Simulation summary

formula & case & theory & remark & bonded F–Cl distance [Å] & adsorbate–surface F–Zn bond length [Å] & height relative to the topmost heavy atom of the surface before adsorption [Å] \\
\hline
(0001) face of wurtzite-structure ZnO after hydroxylation, carrying 5.6 OH bridges per nm² & F atom (in ClF2; bonded to Cl, and to Zn of the surface) of reacted ClF3 (split into ClF2 (on O and Zn) and F (on Zn)), at a coverage of 0.92/nm² & r²SCAN+rVV10 & the slab has an unscreened polarization field; other products may be lower & 1.97 & 2.09 & 0.8 \\